DFT results

When ZrScRh10 in C2/m, no. 12 is calculated with TM (remark: doubtful: it includes the strain energy of another functional's geometry), the mixing energy relative to ZrRh5 and ScRh5 in the Cmmm structure is 1.058 meV atom⁻¹.